DFT results

We ran r²SCAN on MgHg2 (I4/mmm) and found that its rms displacement along one axis at 0 K (Mg) is 0.073 Å and its rms displacement along one axis at 0 K (Hg) is 0.043 Å.